Computed values

PaBeGe [I4₁md] / r²SCAN / maximum local moment m_max 0.47 Bohr magnetons / magnetisation μ0M 0.14 T / abs((N_↑ − N_↓)/(N_↑ + N_↓)) at EF 40 % / ferromagnetic stabilization energy relative to the lowest competing magnetic order 9 meV per magnetic atom
MnCrOCl5 [P1] / r2SCAN+rVV10 / maximum local moment m_max 2.26 Bohr magnetons / magnetisation μ0M 0.00 T / ferromagnetic stabilization energy relative to the lowest competing magnetic order -17.7 meV per magnetic atom